According to r2SCAN+rVV10, B$_3$AsO$_6$ (space group #19) has a Debye velocity v$_D$ of 2.62 km/s, a highest acoustic velocity v$_{max}$ over all propagation directions of 4.90 km/s, a slowest speed of sound in any crystal direction of 1.85 km/s, a polycrystalline acoustic impedance of 10.0 MRayl and an amorphous limit of the lattice thermal conductivity at room temperature from the Cahill model of 0.83 W/(m·K). At the r²SCAN level, V2RuPd (space group P4/nmm) (remark: metallic, and in good metals electrons carry most of the heat) shows a Debye velocity v$_D$ of 3.26 km/s, a highest acoustic velocity v$_{max}$ over all propagation directions of 6.17 km/s, a slowest speed of sound in any crystal direction of 2.19 km/s, a polycrystalline acoustic impedance of 53.4 MRayl and an amorphous limit of the lattice thermal conductivity at room temperature from the Cahill model of 0.98 W/(m·K). According to r2SCAN+rVV10, RbGaSe3 (space group P21/c) has a Debye velocity v$_D$ of 1.25 km/s, a highest acoustic velocity v$_{max}$ over all propagation directions of 2.70 km/s, a slowest speed of sound in any crystal direction of 0.50 km/s, a polycrystalline acoustic impedance of 9.9 MRayl and an amorphous limit of the lattice thermal conductivity at room temperature from the Cahill model of 0.26 W/(m·K). According to r2SCAN+rVV10, AgCu2SbSe4 (space group I-42m) has a Debye velocity v$_D$ of 1.91 km/s, a highest acoustic velocity v$_{max}$ over all propagation directions of 4.03 km/s, a slowest speed of sound in any crystal direction of 1.30 km/s, a polycrystalline acoustic impedance of 22.4 MRayl and an amorphous limit of the lattice thermal conductivity at room temperature from the Cahill model of 0.47 W/(m·K). According to r²SCAN, half-Heusler NbCoGe has a Debye velocity v$_D$ of 4.06 km/s, a highest acoustic velocity v$_{max}$ over all propagation directions of 6.47 km/s, a slowest speed of sound in any crystal direction of 3.64 km/s, a polycrystalline acoustic impedance of 52.8 MRayl and an amorphous limit of the lattice thermal conductivity at room temperature from the Cahill model of 1.06 W/(m·K). At the r2SCAN+rVV10 level, Ba3SiO (space group Pnma) shows a Debye velocity v$_D$ of 2.40 km/s, a highest acoustic velocity v$_{max}$ over all propagation directions of 3.89 km/s, a slowest speed of sound in any crystal direction of 2.00 km/s, a polycrystalline acoustic impedance of 19.2 MRayl and an amorphous limit of the lattice thermal conductivity at room temperature from the Cahill model of 0.45 W/(m·K). According to r2SCAN+rVV10, K2HfO3 (space group Immm) has a Debye velocity v$_D$ of 2.12 km/s, a highest acoustic velocity v$_{max}$ over all propagation directions of 7.21 km/s, a slowest speed of sound in any crystal direction of 0.45 km/s, a polycrystalline acoustic impedance of 27.1 MRayl and an amorphous limit of the lattice thermal conductivity at room temperature from the Cahill model of 0.80 W/(m·K). At the GGA-PBEsol level, TaNbV16N18 (space group P-6m2) (remark: metallic, and in good metals electrons carry most of the heat) shows a Debye velocity v$_D$ of 6.70 km/s, a highest acoustic velocity v$_{max}$ over all propagation directions of 11.36 km/s, a slowest speed of sound in any crystal direction of 5.54 km/s, a polycrystalline acoustic impedance of 71.6 MRayl and an amorphous limit of the lattice thermal conductivity at room temperature from the Cahill model of 1.78 W/(m·K). According to r²SCAN, AlF3 (space group Pmmn) has a Debye velocity v$_D$ of 4.59 km/s, a highest acoustic velocity v$_{max}$ over all propagation directions of 8.48 km/s, a slowest speed of sound in any crystal direction of 3.42 km/s, a polycrystalline acoustic impedance of 16.6 MRayl and an amorphous limit of the lattice thermal conductivity at room temperature from the Cahill model of 1.22 W/(m·K). According to r²SCAN, Zn$_2$As$_2$O$_7$ (space group #43) has a Debye velocity v$_D$ of 3.20 km/s, a highest acoustic velocity v$_{max}$ over all propagation directions of 7.18 km/s, a slowest speed of sound in any crystal direction of 2.59 km/s, a polycrystalline acoustic impedance of 27.1 MRayl and an amorphous limit of the lattice thermal conductivity at room temperature from the Cahill model of 1.03 W/(m·K). At the r²SCAN level, EuF$_2$ (space group #62) shows a Debye velocity v$_D$ of 2.18 km/s, a highest acoustic velocity v$_{max}$ over all propagation directions of 4.41 km/s, a slowest speed of sound in any crystal direction of 1.37 km/s, a polycrystalline acoustic impedance of 28.5 MRayl and an amorphous limit of the lattice thermal conductivity at room temperature from the Cahill model of 0.69 W/(m·K).